DFT results

1. amorphous SiO2 with 4.1 OH per nm², etch step (*O)2Si(OH)2 + HF(g) → (*O)2SiF(OH) + H2O(g) (HF replacing OH, with a neighbouring group of the surface as the proton's relay), at a site where one Si atom starts bonded to O at 1.60, O at 1.63, O at 1.64, O at 1.64 Å, 1.45 nm² cell: RPBE//r2SCAN+rVV10 (remark: not checked against measurements; a better way to the gas may need less; one patch of a glass that a learned potential made; one site of one small amorphous model; the surface is metastable, as it has a lower form) desorption energy of the product molecule -0.41 eV
2. hydroxylated monoclinic ZrO<sub>2</sub>(001) surface with a bridging OH density of 7.5 nm⁻², reaction O-H* + ZrCp(NMe2)3 → O-Zr(C5H5)(NMe2)2* + HNMe2 (first ligand exchange), 1.07 nm² cell: r2SCAN+rVV10 (remark: not checked against measurements; includes a rearrangement after desorption) desorption energy E<sub>des</sub> (gaseous product) -0.21 eV
3. Rh(111) + 4.0 Br nm⁻² (terrace), etch step *RhBr2 + *Br → RhBr3(g) (the Rh is an adatom, and takes Br from the terrace), 0.99 nm² cell: r2SCAN+rVV10 (remark: not checked against measurements; r2SCAN+rVV10's magnetism here may be an artefact; the open-shell product is less sure; the product is barely a minimum) desorption energy of the product molecule 4.58 eV
4. Nb(110) + 0.8 F nm⁻² (terrace), etch step *Nb + *F → NbF(g) (the Nb is an adatom, and takes F from the terrace), 1.23 nm² cell: rev-vdW-DF2//r2SCAN+rVV10 (remark: not checked against measurements; the open-shell product is less sure) E<sub>des</sub> of the product from its lowest-energy adsorbed state found 5.33 eV
5. Au(111) with 7.7 F per nm² on its terrace, etch step *AuF + *F → AuF2(g) (the Au is an adatom, and takes F from the terrace), 1.16 nm² cell: r2SCAN+rVV10 (remark: not checked against measurements; the open-shell product is less sure) desorption energy of the product molecule 2.20 eV, E<sub>des</sub> of the product from its lowest-energy adsorbed state found 2.28 eV
6. amorphous Ta<sub>2</sub>O<sub>5</sub> surface bearing 4.7 OH groups per nm², reaction O-H* + AlMe2Cl → O-AlMeCl* + CH4 (first ligand exchange), 1.27 nm² cell: rev-vdW-DF2//r2SCAN+rVV10 (remark: not checked against measurements; includes a rearrangement after desorption; one patch of a glass that a learned potential made) desorption energy E<sub>des</sub> (gaseous product) -0.65 eV
7. hydroxylated (0001) surface of α-Al<sub>2</sub>O<sub>3</sub> with a bridging OH density of 15.3 nm⁻², reaction O-H* + O-Co(C5H5)* → (O)2Co* + CpH (later ligand exchange; following O-H* + CoCp2 → O-Co(C5H5)* + CpH; the grafted Co is bonded to one O and two OH of the surface), 1.37 nm² cell: HSE06-D3(BJ)//r2SCAN+rVV10 (remark: not checked against measurements; the reference surface isn't in its lowest form; the surface rearranged as it relaxed) desorption energy E<sub>des</sub> (gaseous product) 1.37 eV
8. otherwise clean Si(001)-2×1, with one As atom in the nearest like top site that isn't bonded to the site, reaction H* + H* → H2(g) (recombinative desorption) at neighbouring atoms of two dimers in one row (Si-H and Si-H), 2.36 nm² cell: HSE06-D3(BJ)//r2SCAN+rVV10 (remark: not checked against measurements; a bare dimer is flat rather than buckled in some state; includes a rearrangement after desorption) desorption energy E<sub>des</sub> (gaseous product) -0.16 eV
9. Si(100)-(2×1), with one Cl on each dimer atom, etch step (*Ge)SiCl3 + Cl(g) → *Ge• + SiCl4(g) (Cl• breaking the last Si-Ge back bond, from the Si side; once the site has reacted with 2 Cl2; Ge in place of two of the site's Si neighbours), 1.18 nm² cell: r2SCAN+rVV10 (remark: not checked against measurements; includes the strain of a crowded layer) desorption energy of the product molecule 0.33 eV
10. Ge(100)(2×1)-Cl, one Cl atop each dimer atom, etch step (*Ge)GeCl3 + *Ge-Cl → *Ge-*Ge + GeCl4(g), where the two that stay were already bonded before the step (GeCl4 leaving, with a neighbour's Cl; once the site has reacted with 2 Cl2), 1.28 nm² cell: RPBE//r2SCAN+rVV10 (remark: r2SCAN+rVV10 missed its lab check on desorption; includes a rearrangement after desorption; includes the strain of a crowded layer) desorption energy of the product molecule -1.20 eV
11. β-ZrF4(100) with one added ZrF4 unit, ligand transfer F* + Hhfac → hfac* + HF, which hands hfac to the added Zr atom (originally bonded to 6 F), 1.54 nm² cell: rev-vdW-DF2//r2SCAN+rVV10 (remark: not checked against measurements; includes a rearrangement after desorption) desorption energy of the product molecule -0.46 eV
12. β-Si3N4(0001) with 6.0 NH2 and 6.0 NH per nm², reaction N-H* + Ti(NMe2)4 → N-Ti(NMe2)3* + HNMe2 (first ligand exchange), 1.50 nm² cell: rev-vdW-DF2//r2SCAN+rVV10 (remark: not checked against measurements; includes a rearrangement after desorption) desorption energy E<sub>des</sub> (gaseous product) -0.30 eV
13. TiN(111), with a full layer of NH in the places of the next N, reaction N-H* + Hf(NMe2)4 → N-Hf(NMe2)3* + HNMe2 (first ligand exchange), 0.93 nm² cell: RPBE//r2SCAN+rVV10 (remark: not checked against measurements; includes a rearrangement after desorption) desorption energy E<sub>des</sub> (gaseous product) -1.43 eV
14. clean GaN(10-10) surface, etch step *NH2 + *NH → *N + NH3(g) (NH3 forming from NH2 and a neighbouring NH; once the site has reacted with 3 HCl), 0.99 nm² cell: r2SCAN+rVV10 (remark: not checked against measurements; a better way to the gas may need less) desorption energy E<sub>des</sub> of the volatile product 1.55 eV
15. H-covered Si(001)-2×1, with its top two layers of Ge, reaction H* + H* → H2(g) (recombinative desorption; both atoms leave one Ge atom) with both atoms from the first of two neighbouring top atoms that aren't dimerised (GeH-H and GeH-H), 2.36 nm² cell: ωB97M-V//r2SCAN+rVV10 with a CCSD(T) cluster correction (remark: not checked against measurements; includes a rearrangement after desorption) desorption energy E<sub>des</sub> (gaseous product) -0.19 eV
16. Ru(0001) + 6.0 Cl nm⁻² (terrace), etch step *RuCl + *Cl → RuCl2(g) (the Ru is an adatom, and takes Cl from the terrace), 1.01 nm² cell: RPBE//r2SCAN+rVV10 (remark: not checked against measurements; the open-shell product is less sure) desorption energy of the product molecule 2.56 eV, E<sub>des</sub> of the product from its lowest-energy adsorbed state found 2.87 eV